Calculated properties

ordered Na$_{0.5}$Li$_{0.5}$Cl (space group No. 123) by PBEsol → VRH shear modulus G 18.37 GPa, Hill-averaged Young's modulus 45.76 GPa, highest Gamma-point phonon wavenumber of the calculated cell 247.8 cm^-1, mixing enthalpy with respect to Fm-3m LiCl and Fm-3m NaCl 39.01 meV/atom, VRH Poisson's ratio 0.246, isotropic aggregate V$_{P}$ 5.025 km/s
half-Heusler TaFeSb by PET-OMat-S+D3(BJ) (machine-learned potential) → isotropic aggregate V$_{P}$ 5.040 km/s, polycrystalline transverse sound velocity 2.770 km/s, Debye characteristic temperature from elastic data 357.1 K